First-principles data

Formula & Space group & Theory & Result \\
\hline
hexagonal Ta₄SnC₂P & P-6m2 & HSE06 & lowest zone-centre optic mode frequency (negative when imaginary) 76.25 cm^-1 \\
monoclinic Zn₃Sn₂Te₅ & C2/m & r²SCAN & ΔH_f -0.22 eV per atom \\